compound  case  theory  remark  result
a free-standing (100) film of 6 cation layers cut from α-PbO2-type (Pbcn) TiO2  indexed on a 4.5 × 5.5 × 4.9 Å cell, with 3 H2O taken up on each face per 27 Å² cell  r2SCAN+rVV10  not checked against measurements  expansion (+) or contraction (−) of the 1–2 cation layer spacing relative to bulk (numbering starts at the outermost layer, both faces averaged) 0.3 %; expansion (+) or contraction (−) of the 2–3 cation layer spacing relative to bulk (numbering starts at the outermost layer, both faces averaged) -0.2 %; expansion (+) or contraction (−) of the 3–4 cation layer spacing relative to bulk (numbering starts at the outermost layer, both faces averaged) -0.1 %
unsupported (010) nanosheet comprising 2 cationic layers of orthorhombic Pca21-HfO2  polar direction c, at the film's own equilibrium in-plane lattice, areas of the bulk-truncated cell, no surface passivation  r2SCAN+rVV10  this method missed its lab check; the film left that phase as it relaxed, and what it became depends on the search  expansion (+) or contraction (−) of the 1–2 cation layer spacing relative to bulk (numbering starts at the outermost layer, both faces averaged) 2.6 %
a free-standing (0001) film of 6 cation layers cut from wurtzite (P63mc) ZnO  2×2 cell, with 3 × (Cl⁻ added on the positive face and H⁺ added on the negative face) per 36 Å² cell  r2SCAN+rVV10  not checked against measurements  interlayer relaxation between cation layers 1 and 2 relative to the bulk (numbered from the positive polar surface) 3.7 %; interlayer relaxation between cation layers 2 and 3 relative to the bulk (numbered from the positive polar surface) 1.7 %; interlayer relaxation between cation layers 3 and 4 relative to the bulk (numbered from the positive polar surface) 1.6 %; interlayer relaxation between cation layers 4 and 5 relative to the bulk (numbered from the positive polar surface) 1.6 %; interlayer relaxation between cation layers 5 and 6 relative to the bulk (numbered from the positive polar surface) 1.9 %
isolated slab with 6 metal-atom layers built from bulk P42/nmc Hf0.5Zr0.5O2 in the (001) orientation  indices for lattice parameters 3.6, 3.6 and 5.2 Å, cation planes alternately Hf and Zr, ε_biaxial = +1.5%, pristine surfaces  r2SCAN+rVV10  this method missed its lab check; it may have no barrier to the lower form; only metastable  expansion (+) or contraction (−) of the 1–2 cation layer spacing relative to bulk (numbering starts at the outermost layer, both faces averaged) 6.1 %; expansion (+) or contraction (−) of the 2–3 cation layer spacing relative to bulk (numbering starts at the outermost layer, both faces averaged) 0.2 %; expansion (+) or contraction (−) of the 3–4 cation layer spacing relative to bulk (numbering starts at the outermost layer, both faces averaged) 1.2 %
free-standing (0001) film of 4 cation layers cut from hexagonal (P-3m1) La2O3  1 × (O → 2 F) on every face per 53 Å² cell, 2×2 surface cell, indices w.r.t. the 3.9 × 3.9 × 6.1 Å cell  r2SCAN+rVV10  not checked against measurements; it may have no barrier to the lower form; only metastable  cation layer 1–2 spacing change vs. bulk (layer 1 on the higher-E_vac side) -0.5 %; cation layer 2–3 spacing change vs. bulk (layer 1 on the higher-E_vac side) 1.8 %; cation layer 3–4 spacing change vs. bulk (layer 1 on the higher-E_vac side) -0.7 %